Within r²SCAN+rVV10, rutile-type TaO2 is found to have a formation energy of -2.85 eV per atom. MgBaAs2O7 (space group P-1, triclinic) was studied in DFT-r2SCAN, where its theoretical density equals 4.76 g/cm³, its energy above the convex hull of competing phases equals 6 meV per atom and its atomisation energy per atom equals 4.84 eV per atom. Within DFT-r2SCAN, LiPtSn (space group F-43m) is found to have a total magnetic moment per atom of 0.00 Bohr magnetons per atom. Within r²SCAN+D4, Hg3BrF5 (space group Cm) is found to have a cell volume per atom of 16.8 Å³ per atom. Within DFT-r2SCAN, OsScB2 (space group Pnma, orthorhombic) is found to have a calculated energy gap of 0.00 eV. When it is measured, the band gap is 0 eV (B2LuRu type, a metal, no gap). Sr2LiGe6 (space group Amm2, orthorhombic) was studied in DFT-r2SCAN, where its total magnetic moment per atom equals 0.00 Bohr magnetons per atom. Al2GaZnLi4 (space group P-4m2, tetragonal) was studied in DFT-r2SCAN, where its total magnetic moment per atom equals 0.00 Bohr magnetons per atom. Be2Cu3Pd (space group P4/mmm, tetragonal) was studied in DFT-r2SCAN, where its formation energy equals -0.20 eV per atom.